Formula & Space group & System & Theory & Remark & Result \\
\hline
monoclinic BaAu$_{4}$As$_{2}$(100) & C2/m, No. 12 & 12.0 Å thick layer & HISS & - & mean density of states in a window of roughly ±0.2 eV centred on E$_{F}$ 0.086 states/eV per atom \\
orthorhombic La$_{2}$NiSn$_{4}$(110) & Amm2, No. 38 & 4.8 Å thick layer & HSE12s & - & mean density of states in a window of roughly ±0.2 eV centred on E$_{F}$ 0.451 states/eV per atom \\
rhombohedral Ti$_{3}$TaC$_{2}$N$_{2}$(11$\bar{2}$0) & R$\bar{3}$m, No. 166 & 4.6 Å thick layer & DFT-PBEsol & - & mean density of states in a window of roughly ±0.2 eV centred on E$_{F}$ 0.475 states/eV per atom \\
SnSi3CGe3 & Amm2 & - & DFT-PBEsol & - & mean density of states in a window of roughly ±0.2 eV centred on E$_{F}$ 0.247 states/eV per atom \\
orthorhombic MnAu$_{2}$Sn$_{6}$(100) & Immm, No. 71 & 9.0 Å thick layer & DFT-PBEsol & - & mean density of states in a window of roughly ±0.2 eV centred on E$_{F}$ 0.487 states/eV per atom; spin polarization near E$_{F}$ -12.19 %; maximum local spin moment 3.421 μB \\
orthorhombic PtAu$_{4}$Ag(010) & Cmc2$_{1}$, No. 36 & 14.8 Å thick layer & rMS-RPBEl & - & mean density of states in a window of roughly ±0.2 eV centred on E$_{F}$ 0.358 states/eV per atom \\
orthorhombic SrMg$_{5}$In$_{2}$ & Immm, No. 71 & - & HSEsol & - & mean density of states in a window of roughly ±0.2 eV centred on E$_{F}$ 0.340 states/eV per atom \\
tetragonal TiNb$_{2}$Si$_{2}$(101) & P4/mbm, No. 127 & 9.2 Å thick layer & DFT (r2SCAN) & - & mean density of states in a window of roughly ±0.2 eV centred on E$_{F}$ 0.499 states/eV per atom \\
NaCu4S4 & P-3m1 & (11-20) surface, 5.6 Å film & DFT (r2SCAN) & - & mean density of states in a window of roughly ±0.2 eV centred on E$_{F}$ 0.323 states/eV per atom \\
hexagonal CaVB$_{4}$(11$\bar{2}$0) & P6/mmm, No. 191 & 6.1 Å thick layer & DFT (r2SCAN) & - & mean density of states in a window of roughly ±0.2 eV centred on E$_{F}$ 0.366 states/eV per atom \\
orthorhombic La$_{3}$Ni$_{2}$Ge$_{2}$(100) & Immm, No. 71 & 8.5 Å thick layer & hybrid DFT (HSE06) & - & mean density of states in a window of roughly ±0.2 eV centred on E$_{F}$ 0.593 states/eV per atom \\
monoclinic ordered Hf$_{0.5}$Ti$_{0.5}$Ge$_{2}$(110) & C2/m, No. 12 & 11.8 Å thick layer & optB88-vdW & - & mean density of states in a window of roughly ±0.2 eV centred on E$_{F}$ 0.652 states/eV per atom \\
Y$_{3}$Ag$_{8}$ & - & film with its surfaces parallel to the (001) planes, thickness ≈ 11 Å, indexed as {210} in the underlying cubic cell, Au substituted for the outermost Ag & HSE12s & - & mean density of states in a window of roughly ±0.2 eV centred on E$_{F}$ 0.492 states/eV per atom \\
rhombohedral CoNi$_{2}$Zn(11$\bar{2}$0) & R$\bar{3}$m, No. 166 & 3.8 Å thick layer & DFT (r2SCAN) & - & mean density of states in a window of roughly ±0.2 eV centred on E$_{F}$ 0.822 states/eV per atom; spin polarization near E$_{F}$ -57.74 %; maximum local spin moment 2.158 μB \\
rhombohedral CuInSn(11$\bar{2}$0) & R$\bar{3}$m, No. 166 & 6.7 Å thick layer & DFT-PBEsol & - & mean density of states in a window of roughly ±0.2 eV centred on E$_{F}$ 0.515 states/eV per atom \\
tetragonal U$_{2}$RhC$_{2}$(001) & I4/mmm, No. 139 & 12.3 Å thick layer & PBEsol+SOC & - & mean density of states in a window of roughly ±0.2 eV centred on E$_{F}$ 2.058 states/eV per atom; maximum local spin moment 1.014 μB; maximum on-site orbital magnetic moment (absolute value) 1.172 μB \\
tetragonal Ir$_{5}$Pt(110) & P4/mmm, No. 123 & 7.7 Å thick layer & hybrid DFT (HSE06) & doubtful & mean density of states in a window of roughly ±0.2 eV centred on E$_{F}$ 1.170 states/eV per atom \\
trigonal TaTi$_{2}$SiC$_{4}$(11$\bar{2}$0) & P3m1, No. 156 & 6.5 Å thick layer & DFT-PBEsol & - & mean density of states in a window of roughly ±0.2 eV centred on E$_{F}$ 0.274 states/eV per atom \\
Cu2HgGeSe2Te2 & Fmm2 & (110) surface, 11.9 Å film & DFT-PBEsol & - & mean density of states in a window of roughly ±0.2 eV centred on E$_{F}$ 0.257 states/eV per atom \\
tetragonal Ag$_{3}$Cu$_{4}$(100) & I4/mmm, No. 139 & 7.1 Å thick layer & DFT (r2SCAN) & - & mean density of states in a window of roughly ±0.2 eV centred on E$_{F}$ 0.333 states/eV per atom \\
monoclinic ZrTaW$_{2}$C$_{4}$(010) & P2$_{1}$/m, No. 11 & 7.8 Å thick layer & r2SCAN+D3(BJ)+SOC & - & mean density of states in a window of roughly ±0.2 eV centred on E$_{F}$ 0.387 states/eV per atom \\
tetragonal MgSc$_{3}$In$_{2}$(110) & P4/mmm, No. 123 & 7.5 Å thick layer & hybrid DFT (HSE06) & - & mean density of states in a window of roughly ±0.2 eV centred on E$_{F}$ 0.832 states/eV per atom \\
RhCuSe4 & P2/m & (100) surface, 14.4 Å film & r2SCAN+SOC & - & mean density of states in a window of roughly ±0.2 eV centred on E$_{F}$ 0.523 states/eV per atom \\
Co5Ga4Al & P4/mmm & (110) surface, 8.0 Å film & DFT-PBEsol & - & mean density of states in a window of roughly ±0.2 eV centred on E$_{F}$ 0.764 states/eV per atom \\
tetragonal RuPt$_{5}$(110) & P4/mmm, No. 123 & 7.7 Å thick layer & DFT (r2SCAN) & - & mean density of states in a window of roughly ±0.2 eV centred on E$_{F}$ 1.316 states/eV per atom \\
tetragonal Ta$_{8}$Nb(110) & I4/mmm, No. 139 & 20.9 Å thick layer & mBEEF & - & mean density of states in a window of roughly ±0.2 eV centred on E$_{F}$ 1.393 states/eV per atom \\
tetragonal Mg$_{2}$NbPd$_{3}$(101) & P4/mmm, No. 123 & 14.1 Å thick layer & OFR2 & - & mean density of states in a window of roughly ±0.2 eV centred on E$_{F}$ 0.547 states/eV per atom \\
tetragonal Y$_{3}$Au$_{2}$Ga(110) & P4/mmm, No. 123 & 7.5 Å thick layer & HISS & - & mean density of states in a window of roughly ±0.2 eV centred on E$_{F}$ 0.714 states/eV per atom \\
cubic VRu$_{3}$(111) & Pm$\bar{3}$m, No. 221 & 10.8 Å thick layer & rMS-RPBEl & - & mean density of states in a window of roughly ±0.2 eV centred on E$_{F}$ 1.177 states/eV per atom \\
tetragonal ZrPd$_{2}$Ag & P4/mmm, No. 123 & - & DFT-PBEsol & - & mean density of states in a window of roughly ±0.2 eV centred on E$_{F}$ 0.379 states/eV per atom; average electron speed at the Fermi level 5.236 10⁵ m/s; modulus of rigidity (Hill average) 51.38 GPa; Hill-averaged Young's modulus 139.2 GPa; C$_{11}$ 198.3 GPa; C$_{12}$ 170.5 GPa \\
tetragonal SrPd$_{2}$Sb$_{2}$(100) & P4/nmm, No. 129 & 9.3 Å thick layer & DFT (r2SCAN) & - & mean density of states in a window of roughly ±0.2 eV centred on E$_{F}$ 0.439 states/eV per atom \\
orthorhombic TaMoSe$_{4}$ & Pmma, No. 51 & two-dimensional crystal, layer count 3 & HSE06+D3(BJ) & - & mean density of states in a window of roughly ±0.2 eV centred on E$_{F}$ 0.394 states/eV per atom \\